- ICl [Cmcm]: PET-OMat-S+D3(BJ) (machine-learned potential) (remark: doubtful: it relaxed to a cell whose proportions differ from the given one's by over 8%) lowest Γ-point phonon frequency excluding acoustic modes (imaginary reported as negative) 47.85 1/cm
- CaO [P63/mmc, No. 194], +1.5% (0001) biaxial strain: DFT (LDA) lowest Γ-point phonon frequency excluding acoustic modes (imaginary reported as negative) 185.7 1/cm, average ε_∞ 3.942, n_∞ (orientational average) 1.985, optical anisotropy Δn (n_e − n_o) 0.040 [lab value: unstrained CaO (Fm-3m): refractive index = 1.838 (free lime in clinker); unstrained CaO (NaCl type, Fm-3m): electronic permittivity = 3.28]